formula & symmetry & system & method & remark & result \\
\hline
GdSnI$_{8}$O$_{23}$F & P1, no. 1 & - & r2SCAN & - & formation energy per atom -0.70 eV atom⁻¹ \\
TiNb$_{2}$Co$_{2}$NiSi$_{3}$ & P2$_{1}$/c, no. 14 & (11-1) slab, no spin & r2SCAN & - & E$_{surf}$ 2.76 J m-2 \\
PbMg$_{15}$Te$_{16}$ & I-43m, no. 217 & - & r2SCAN & - & formation energy per atom -1.00 eV atom⁻¹ \\
MgIn2Se4 & Fd-3m & - & r2SCAN+rVV10 & - & shear modulus μ 21 GPa; elastic modulus (E) 57 GPa \\
Mg$_{13}$Ni$_{4}$VO$_{18}$ & P4/nmm, no. 129 & - & r2SCAN+U & the magnetic order is undecided & net spin moment 0.00 μB per atom \\
RaSiC$_{3}$ & P6/mmm, no. 191 & - & r2SCAN & - & volume 17.2 Å3/atom \\
ScGa5(BO3)6 & P-3 & - & r2SCAN & - & bulk modulus 208 GPa \\
BaCePd$_{2}$ & Pmmn, no. 59 & - & r2SCAN & - & surface energy weighted by Wulff facet area fractions 0.43 J m-2; largest {hkl} Wulff area fraction 54 %; Wulff shape flatness 2.54; crystal elongation from the Wulff construction 1.08; Wulff shape sphericity Ψ 0.76; 5 nm particle formation energy -0.544 eV atom⁻¹ \\
Pb$_{4}$Zr$_{3}$TiO$_{12}$ & Pm, no. 6 & - & r2SCAN & - & net spin moment 0.00 μB per atom \\
CuSc$_{4}$Nb$_{5}$O$_{20}$ & P2/c, no. 13 & - & r2SCAN & - & volume 11.4 Å3/atom \\
TcPt$_{3}$ & R-3m, no. 166 & - & r2SCAN & - & ρ$_{calc}$ 18.93 g/cm^3; energy relative to the most stable decomposition products 72 meV per atom; energy of cohesion 5.93 eV atom⁻¹; density of states at the Fermi level 1.10 per eV per atom \\
MnIn31As31Se & R3m & - & r2SCAN+rVV10 & - & bulk modulus 60 GPa \\